EAM (force field) run on cubic NiWTi2 [Fm-3m], ε_[001] = +0.5%, uniaxial finished: energy relative to the unstrained cell = 0.067 meV/atom, uniaxial stress, positive in tension = 0.270 GPa
MACE-MPA-0 (machine-learned potential) run on YScGe2O7 [C2], -2.4% biaxial strain in the (001) plane finished: energy relative to the unstrained cell = 9.218 meV/atom, mean in-plane stress, positive in tension = -4.629 GPa
r²SCAN run on monoclinic In4BAs2PSb2 [Cm], -1.6% (001) biaxial strain finished: energy relative to the unstrained cell = 4.749 meV/atom, mean in-plane stress, positive in tension = -1.803 GPa
Tersoff (force field) run on orthorhombic GeSi2 [Imma], ε_[010] = +0.5%, uniaxial finished: energy relative to the unstrained cell = 0.230 meV/atom, uniaxial stress, positive in tension = 0.716 GPa
PET-MAD-S 1.6 (machine-learned potential) run on orthorhombic ZnMg3O4 [Cmmm], +1.2% (001) biaxial strain finished: energy relative to the unstrained cell = 3.022 meV/atom, mean in-plane stress, positive in tension = 4.246 GPa
PET-OMat-S (machine-learned potential) run on orthorhombic SiGe [Imm2], -0.8% (001) biaxial strain finished: energy relative to the unstrained cell = 1.272 meV/atom, mean in-plane stress, positive in tension = -1.093 GPa
MS-PBEl run on SiSn [P63mc], +2% biaxial strain in the (0001) plane, other dimensions held finished: energy relative to the unstrained cell = 10.04 meV/atom, mean in-plane stress, positive in tension = 2.929 GPa
r²SCAN run on monoclinic Ga2AlAg3O6 [C2/m], +2% [001] uniaxial strain, lateral dimensions fixed finished: energy relative to the unstrained cell = 5.812 meV/atom, uniaxial stress, positive in tension = 7.804 GPa
DFT-LDA run on rhombohedral SnGaAlI6 [R3], ε_[1-100] = +1%, uniaxial finished: energy relative to the unstrained cell = 0.254 meV/atom, uniaxial stress, positive in tension = 0.226 GPa
rSCAN run on tetragonal GeSi3 [P-4m2], +0.75% (001) biaxial strain finished: energy relative to the unstrained cell = 1.260 meV/atom, mean in-plane stress, positive in tension = 1.288 GPa
HSE06+D3(BJ) run on orthorhombic SiS (silicon(II) sulfide) [Cmc2_1], +3% (010) biaxial strain finished: energy relative to the unstrained cell = 15.61 meV/atom, mean in-plane stress, positive in tension = 3.776 GPa
GAM run on rhombohedral AlGa3As3Sb [R3m], under +1.2% shear between [0001] and [1-100] finished: energy relative to the unstrained cell = 0.381 meV/atom, shear stress = 0.388 GPa
DFT-LDA run on In2GaTe2Se [P-3m1], +1.5% biaxial strain in the (11-20) plane finished: energy relative to the unstrained cell = 2.845 meV/atom, mean in-plane stress, positive in tension = 1.339 GPa
r2SCAN+D3(BJ) run on rhombohedral PtS2 (platinum disulphide) [R-3m], -2.4% (0001) biaxial strain finished: energy relative to the unstrained cell = 15.81 meV/atom, mean in-plane stress, positive in tension = -5.507 GPa
GGA-PBEsol run on trigonal SrSbBiO6 [P312], ε_[11-20] = -3%, uniaxial finished: energy relative to the unstrained cell = 5.431 meV/atom, uniaxial stress, positive in tension = -3.661 GPa
rigid-ion Morse (force field) run on CaIrO3-type magnesium metagermanate, +2.25% [010] uniaxial strain, lateral dimensions fixed finished: energy relative to the unstrained cell = 4.764 meV/atom, uniaxial stress, positive in tension = 7.082 GPa
r²SCAN run on rhombohedral In7N2P4As [R3m], -2.25% [11-20] uniaxial strain, lateral dimensions fixed finished: energy relative to the unstrained cell = 4.543 meV/atom, uniaxial stress, positive in tension = -2.900 GPa
r²SCAN run on MgBi2O6 [P42/mnm], +2% uniaxial strain along [001] finished: energy relative to the unstrained cell = 3.377 meV/atom, uniaxial stress, positive in tension = 4.131 GPa
r²SCAN run on rhombohedral BaB2HfO6 [R-3], ε_[11-20] = -1%, uniaxial finished: energy relative to the unstrained cell = 0.723 meV/atom, uniaxial stress, positive in tension = -1.778 GPa
vdW-DF3-opt1 run on tetragonal Cd2SiS4 [I-42m], +3% [100] uniaxial strain, lateral dimensions fixed finished: energy relative to the unstrained cell = 3.285 meV/atom, uniaxial stress, positive in tension = 1.473 GPa
GGA-PBEsol run on zincblende boron monoarsenide, -1% (110) biaxial strain finished: energy relative to the unstrained cell = 3.153 meV/atom, mean in-plane stress, positive in tension = -3.699 GPa
r²SCAN run on tetragonal TlMgRbF4 [I4mm], +2.4% (001) biaxial strain finished: energy relative to the unstrained cell = 5.547 meV/atom, mean in-plane stress, positive in tension = 2.165 GPa
GGA-PBEsol run on tetragonal SnSiO4 [I-4], -3.6% [100] uniaxial strain, lateral dimensions fixed finished: energy relative to the unstrained cell = 3.603 meV/atom, uniaxial stress, positive in tension = -1.615 GPa
EAM (force field) run on fcc copper, +2% [110] uniaxial strain, lateral dimensions fixed finished: energy relative to the unstrained cell = 3.155 meV/atom, uniaxial stress, positive in tension = 4.198 GPa
WC run on CsRbHCl [R3m], +1.6% biaxial strain in the (0001) plane, other dimensions held finished: energy relative to the unstrained cell = 0.828 meV/atom, mean in-plane stress, positive in tension = 0.397 GPa
GGA-PBEsol run on orthorhombic zinc germanium dinitride, +1.5% (001) biaxial strain finished: energy relative to the unstrained cell = 6.089 meV/atom, mean in-plane stress, positive in tension = 5.607 GPa
r²SCAN run on tetragonal B2NP [I-42d], ε_[100] = +1%, uniaxial finished: energy relative to the unstrained cell = 1.187 meV/atom, uniaxial stress, positive in tension = 4.701 GPa
GGA-PBEsol run on monoclinic GaIn3P3As [Pm], -2.25% (001) biaxial strain, out-of-plane dimension fixed finished: energy relative to the unstrained cell = 13.04 meV/atom, mean in-plane stress, positive in tension = -3.951 GPa
PET-MAD-S 1.6 (machine-learned potential) run on tetragonal Au2YSi2 [I4/mmm], under +2.25% shear between [110] and [001] finished: energy relative to the unstrained cell = 0.975 meV/atom, shear stress = 0.824 GPa
MACE-MPA-0 (machine-learned potential) run on enargite Cu3AsS4, +0.5% (100) biaxial strain finished: energy relative to the unstrained cell = 0.324 meV/atom, mean in-plane stress, positive in tension = 0.561 GPa
GGA-PBEsol run on Rb2CdF2I2 [I4/mmm], -1.5% biaxial strain in the (001) plane finished: energy relative to the unstrained cell = 2.656 meV/atom, mean in-plane stress, positive in tension = -1.045 GPa
TM run on monoclinic Sr2SiF8 [C2/m], +3% [001] uniaxial strain, lateral dimensions fixed finished: energy relative to the unstrained cell = 4.137 meV/atom, uniaxial stress, positive in tension = 4.006 GPa